DFT results

Formula, Symmetry, Case, Functional, Remark, Formation energy [eV]
La2AuGa7, P-4m2, "neutral lanthanum-site vacancy (V_La), 30-atom cell, from the pure elements", DFT-r2SCAN, -, 3.68
ordered NbAs0.5P0.5, Cm, "neutral niobium-site vacancy (V_Nb) (site 4 of 4), 24-atom cell, from the pure elements", DFT-PBEsol, -, 4.18
BaZnIn3, I4mm, "neutral In-on-Ba antisite, 25-atom cell, from the pure elements", PET-MAD-S 1.6 (machine-learned potential), -, 3.10
SnGe2SiO8, Cmmm, "neutral Li interstitial, 24-atom cell, from the pure elements", AM05, doubtful: it includes the strain energy of another functional's geometry, 0.27
La2Cu4Zn3Ga, P-4m2, "neutral Ga interstitial, 30-atom cell, from the pure elements", DFT-HSE06, doubtful: it includes the strain energy of another functional's geometry, 0.59
alpha-Li7VN4, -, "neutral vanadium-site vacancy (v_V), 48-atom cell, from the pure elements", DFT-r2SCAN, -, 12.37
ordered MoSe1.5Te0.5, R3m, "neutral selenium-site vacancy (V_Se) (site 1 of 3), 24-atom cell, from the pure elements", rev-vdW-DF2, -, 3.10
MgCd3O4, Cmmm, "neutral Mg vacancy, 32-atom cell, from the pure elements", DFT-HSE06, doubtful: it includes the strain energy of another functional's geometry, 8.20
TaW3S7Se, Cm, "neutral sulfur self-interstitial (S_i), 24-atom cell, from the pure elements", r²SCAN+D3(BJ), "doubtful: the cells may differ in a second way, such as a distortion that only some of them made, so their differences needn't come from the stated change", 2.54
ordered Cs0.5K0.5CdP, P-3m1, "neutral phosphorus-site vacancy (V_P), 24-atom cell, from the pure elements", TM, doubtful: it includes the strain energy of another functional's geometry, 2.34
Ga2Al5As2Sb5, R3m, "neutral aluminum antisite on the antimony site (Al_Sb) (site 2 of 5), 42-atom cell, from the pure elements", DFT-PBEsol, doubtful: it relaxed to a cell whose proportions differ from the given one's by over 8%, 2.38
La2AgCu3Al4, P-4m2, "neutral La-on-Al antisite (site 1 of 3), 30-atom cell, from the pure elements", DFT-HSE06, doubtful: it includes the strain energy of another functional's geometry, 1.83